Compound & Space group & System & Functional & Result & measured \\
\hline
Mg2Cd2Hg2TeS5 & C2, monoclinic & +1.5% uniaxial deformation along [010] & hybrid DFT (HSE06) & computed minimum vertical band gap 1.580 eV; energy difference ΔE with respect to the unstrained lattice 0.500 meV atom⁻¹; uniaxial stress (tension positive) 0.416 GPa & - \\
CaP4 & P2_1/c, monoclinic & - & HISS & computed minimum vertical band gap 2.059 eV & - \\
SrCa2F6 & P-31m, trigonal & - & B3LYP+SOC & computed minimum vertical band gap 9.051 eV & - \\
AgNCO & R-3 & at 4 GPa & DFT (r2SCAN) & computed minimum vertical band gap 3.368 eV & - \\
Ag2ScGaSSe3 & P1, triclinic & - & hybrid DFT (HSE06) & computed minimum vertical band gap 2.646 eV & - \\
Pb3CdSSe3 & Imm2, orthorhombic & - & hybrid DFT (HSE06) & computed minimum vertical band gap 1.583 eV & - \\
Se2S & C2, monoclinic & -1.2% biaxial strain parallel to (010) & r2SCAN+rVV10 & computed minimum vertical band gap 1.836 eV & - \\
ZnTe & P6_3mc, hexagonal & - & RS-DDH & computed minimum vertical band gap 2.087 eV & ZnTe (cubic, F-43m): band gap 2.26 eV (300 K) \\